Computed values

According to r2SCAN on HSE06 geometries, a Ni-on-Mg substitution (Ni$_{\mathrm{Mg}}$) in periclase (magnesium oxide) (charge -1, spin 1/2, about D2h symmetry, nucleus: Mg with 6 O at 1.99 to 2.12 Å, 4.23 Å from the atom with the most spin, mean of 2 alike) (remark: the isotropic part lacks core polarization) has an isotropic ²⁵Mg hyperfine coupling a of -0.54 MHz and an axial ²⁵Mg hyperfine coupling b (A∥ = a + 2b) of -0.11 MHz.